When a Ti-for-Nb substitution (Ti_Nb) in NbW₂CN₂ (space group P3m1) (1 out of 4) is calculated with DFT (PBE), the N(E) within ~0.4 eV of E_F is 0.243 states/eV per atom. We ran DFT (PBE) on a 2D slab of In₄Ga₂Se₃S₃ and found that its alloy formation energy referenced to the corresponding In₂GaSe₃ and In₂GaS₃ sheets is 5.534 meV/atom. We ran optB88-vdW on a neutral H interstitial in NbMoTe4 (space group P-6m2) (24-atom cell, from the pure elements) (remark: doubtful: it includes the strain energy of another functional's geometry) and found that its E_f is -0.8 eV. We ran DFT (r2SCAN) on neutral antisite Cd on the Te sublattice (Cd_Te) in Mg₂Cd₂Se₃Te (space group Pmm2) (vs. pure elements, 32 atoms/cell) and found that its E_f is 3.2 eV. When the (101) surface of Zr2Si (space group I4/mcm) (4.1 Å film) is calculated with vdW-DF-cx (remark: doubtful: it includes the strain energy of another functional's geometry), the surface energy σ is 2.4 J m⁻². We ran DFT (PBEsol) on a neutral Mg-on-Li antisite in Li3Mg3Hg2 (space group P-6m2) (24-atom cell) (remark: doubtful) and found that its N(E) within ~0.4 eV of E_F is 0.327 states/eV per atom. We ran hybrid DFT (HSE06) on MoW₂Se₃Te₃ (space group Cm) and found that its calculated energy band gap is 1.3 eV. When Ga substituting for Cd in Cd2ZnCl6 (space group P-3m1) (12.5% Ga) is calculated with DFT-LDA (remark: doubtful: the moment doesn't fit the electron count, so bands are partly filled on this k-mesh), the calculated widest DOS gap near the Fermi level E_F is 2.096 eV and the calculated HOMO-LUMO gap is 0.000 eV. When an Au-for-Pd substitution (Au_Pd) in Heusler LiPd₂Ge (space group Fm-3m) (1 out of 16) is calculated with PET-OMat-S (machine-learned potential), the substitution energy E_sub is 0.7 eV. When Mg₄AlNbO₈ (space group I-4) is calculated with DFT (PBEsol), the calculated widest DOS gap near the Fermi level E_F is 3.443 eV and the calculated HOMO-LUMO gap is 3.443 eV. We ran DFT (r2SCAN) on the neutral Hf vacancy (V_Hf) in Cu3Au-type HfIr₃ (calculated in a cell of 32 atoms) and found that its avg. 1NN radial relaxation around the defect (+ outward, − inward) is -0.079 Å and its largest displacement magnitude among host-lattice atoms is 0.079 Å. We ran HSE03 on PbSnSe₂ (11-20) (space group R-3m) (4.3 Å slab) and found that its ionisation energy is 5.0 eV. We ran DFT-LDA on Zr₂TaC₂N (001) (space group I4/mmm) (20.5 Å slab) (remark: doubtful: it includes the strain energy of another functional's geometry) and found that its surface energy σ is 2.1 J m⁻². When Al₂In₂P₂AsSb (space group Pm) is calculated with DFT-LDA, the hole eff. mass (directional harmonic avg.) is 0.148 mₑ and the highest zone-center phonon frequency of the computed cell is 407.1 1/cm. When MgSn3O4 (space group Amm2) is calculated with MACE-MPA-0+D3(BJ) (machine-learned potential), the lowest Γ-point phonon frequency excluding acoustic modes (imaginary reported as negative) is 54.57 1/cm. We ran r²SCAN+D3(BJ) on Lu substituting for Zr in tetragonal ZrOS (space group P4/nmm) (1 in 8) and found that its substitution energy E_sub is 0.7 eV.